Calculated properties

TM gives K4Pd2H6BrCl [Imm2] (remark: doubtful: it includes the strain energy of another functional's geometry) a mixing energy relative to K2PdH3Cl and K2PdH3Br in the Amm2 structure of 0.607 meV atom⁻¹.